DFT results

Task: estimate the rMS-RPBEl result for a substitutional W impurity in Zr [No. 225] (site fraction 1/27).
Answer: density of states within about 0.4 eV of the Fermi level 1.470 states/eV per atom

Task: estimate the HSE result for a free-standing 2D crystal of TiSn₂TaS₈ (remark: doubtful).
Answer: work function 5.75 eV

Task: estimate the GGA-PBEsol result for MnRuCoGa [No. 216].
Answer: lowest optical phonon at the zone centre (negative if imaginary) 201.2 cm⁻¹

Q: What does HSE give for the (10-10) surface of MnSe [P63mc] (3.6 Å film) (remark: not the ground state)?
A: The ionization energy is 5.28 eV.

Task: estimate the r2SCAN+rVV10 result for a Li substitutional on Si in Hf₅Si₃ [No. 193] (site fraction 1/12).
Answer: density of states within about 0.4 eV of the Fermi level 0.492 states/eV per atom

Q: What does r²SCAN give for BaLa₂Pt [No. 166]?
A: The volume is 41.9 Å³/atom.

Q: What does r²SCAN give for a TaPt(110) slab [No. 51] (9.5 Å thick)?
A: The work function is 4.47 eV.

Task: estimate the r²SCAN result for an In substitutional on Al (site 2 of 3) in La₂Au₃AgAl₄ [No. 21] (site fraction 1/12).
Answer: density of states within about 0.4 eV of the Fermi level 0.493 states/eV per atom